DFT results

formula & space group & case & method & result \\
\hline
MoRu$_{2}$Co & No. 187 & - & GGA-PBEsol & lattice constant a 2.691 Å; lattice constant c 8.404 Å; density 11.25 g/cm³; mean distance to the nearest neighbour 2.572 Å \\
B2 RuSi & - & +2% biaxial strain in the (001) plane & GGA-PBEsol & density of states within about 0.2 eV of the Fermi level 0.128 states/eV per atom; energy relative to the unstrained cell 16.76 meV/atom; mean in-plane stress, positive in tension 10.99 GPa \\